Task: estimate the rev-vdW-DF2//r²SCAN+rVV10 result for the reaction Si-H* + Ga(NMe2)3 → Si-Ga(NMe2)2* + HNMe2 (ligand exchange on a hydrogen-ended surface) on Si(100)-(2×1):H (one H per dimer atom) (1.18 nm² cell) (remark: not checked against measurements).
Answer: adsorption energy before reaction (negative if bound) -0.68 eV, reaction energy (from the separated reactants to the separated products) -0.75 eV, reaction energy (from the separated reactants to the adsorbed products, before desorption) -1.62 eV and desorption energy of the gaseous product 0.87 eV

Q: What does rev-vdW-DF2//r²SCAN+rVV10 give for the reaction Mg(C5H5)2(g) → MgC5H5* + C5H5* (dissociative adsorption; MgC5H5 goes to the Ga atom and C5H5 to the As atom) at two top atoms that face each other across a trough (bare Ga and bare As) on clean (110) face of GaAs (1.35 nm² cell) (remark: not checked against measurements)?
A: The adsorption energy before reaction (negative if bound) is -0.75 eV and the reaction energy (from the separated reactants to the product) is 0.81 eV.

Q: What does HSE06-D3(BJ)//r²SCAN+rVV10 with a CCSD(T) cluster correction give for the etch step (*O)SiF3 + HCl(g) → *OH + SiClF3(g) (HCl breaking the last Si-O back bond; once the site has reacted with 3 HF) on bare α-quartz SiO₂(0001) closed by siloxane bridges (1.44 nm² cell) (remark: not checked against measurements)?
A: The adsorption energy before reaction (negative if bound) is -0.23 eV, the reaction energy (from the separated reactants to the separated products) is 0.46 eV, the reaction energy (from the separated reactants to the adsorbed products, before desorption) is 0.12 eV and the desorption energy of the gaseous product is 0.34 eV.

Task: estimate the rev-vdW-DF2//r²SCAN+rVV10 result for the etch step (*C)3Si• + COF2(g) → (*C)3SiF + COF(g) (the dangling bond taking F from COF2) on 4H-SiC(0001) surface with each topmost Si atom terminated by one H atom (0.98 nm² cell) (remark: not checked against measurements; on the hexagonally stacked one of this polytype's two terraces).
Answer: adsorption energy before reaction (negative if bound) -0.14 eV, reaction energy (from the separated reactants to the separated products) -1.22 eV, reaction energy (from the separated reactants to the adsorbed products, before desorption) -1.37 eV and desorption energy of the gaseous product 0.15 eV